Q: What does r²SCAN give for K2CdMnF6 in P4/mmm?
A: The maximum site-projected spin moment is 4.600 μ_B.

Q: What does PBE+U give for LiMnNi4O8 in I-4m2?
A: The maximum site-projected spin moment is 4.220 μ_B.

Experiment gives BiMnO3 (monoclinic perovskite, C2) an ordered moment of 3.2 μB (for Mn, 20 K, neutron powder diffraction).
Q: What does PBE+U give for BiMnO3 in Pnma?
A: The maximum site-projected spin moment is 3.940 μ_B.

Q: What does PBE give for half-Heusler LuNiBi in F-43m (cell parameters taken from MgNiBi)?
A: The maximum site-projected spin moment is 0.000 μ_B.

Task: estimate the LDA+U result for Na3FeO4 in Pmn2_1 (biaxially strained by +0.8% in the (001) plane).
Answer: maximum site-projected spin moment 2.469 μ_B

Task: estimate the r²SCAN result for Ba4Ni3F14 in P-62m.
Answer: maximum site-projected spin moment 1.760 μ_B

Q: What does HSE03 give for VNbO4 in Cmmm (alternating spin-up and spin-down (110) planes)?
A: The maximum site-projected spin moment is 1.463 μ_B.

Task: estimate the r²SCAN result for AgVTe3O12 in P2.
Answer: maximum site-projected spin moment 0.000 μ_B

Q: What does PBE+U give for MnPO4 in Pnma?
A: The maximum site-projected spin moment is 3.900 μ_B.

Q: What does vdW-DF2 give for CdMnTe2 in Cm (+2.25% [100]/[010] shear strain)?
A: The maximum site-projected spin moment is 4.428 μ_B, the strain energy per atom is 0.683 meV/atom and the shear stress is 0.256 GPa.

Q: What does PBE give for Mn10Ga3As3 in P-62m?
A: The maximum site-projected spin moment is 3.230 μ_B.

Q: What does PBEsol give for AlVC2 in P3m1 (under uniaxial strain of -1% in the [0001] direction)?
A: The maximum site-projected spin moment is 0.277 μ_B, the strain energy per atom is 0.845 meV/atom and the uniaxial normal stress (compression negative) is -2.568 GPa.

Q: What does r2SCANh give for La2FeAlO6 in R-3 (remark: not the ground state)?
A: The maximum site-projected spin moment is 4.020 μ_B.

Q: What does r²SCAN give for Mg3B2VO8 in Pmc2_1?
A: The maximum site-projected spin moment is 1.030 μ_B.

Task: estimate the LDA result for TiVO4 in I-4m2 (under uniaxial strain of -3.6% in the [001] direction).
Answer: maximum site-projected spin moment 0.973 μ_B

As measured, LaCrO3 (orthorhombic perovskite, Pnma) has an ordered moment of 2.5 μB (for Cr, neutron diffraction).
Q: What does PBE give for orthorhombic perovskite LaCrO3 (FM)?
A: The maximum site-projected spin moment is 2.341 μ_B.

Q: What does PBE give for Rb3MnF6 in I4/mmm?
A: The maximum site-projected spin moment is 3.846 μ_B.

Task: estimate the r²SCAN result for Sr4FeMoO8 in Cmmm.
Answer: maximum site-projected spin moment 4.000 μ_B

Q: What does HSEsol give for HfTi2VO8 in Pm (under uniaxial strain of +1.6% in the [100] direction)?
A: The maximum site-projected spin moment is 0.784 μ_B.

Q: What does PBEsol give for MnZrO3 in R-3?
A: The maximum site-projected spin moment is 4.283 μ_B.

Task: estimate the r²SCAN result for SrV4Au3O12 in P-1.
Answer: maximum site-projected spin moment 1.710 μ_B

Experiment gives TiFeO3 (ilmenite, R-3) an ordered moment of 4 μB (for Fe).
Q: What does BLYP give for LiNbO3-type TiFeO3 (remark: not the ground state)?
A: The maximum site-projected spin moment is 3.422 μ_B.

Q: What does PBE+U give for K3CuMnO4 in Cmcm?
A: The maximum site-projected spin moment is 3.780 μ_B.

Task: estimate the r²SCAN result for NiCo2O4 in Imma.
Answer: maximum site-projected spin moment 2.500 μ_B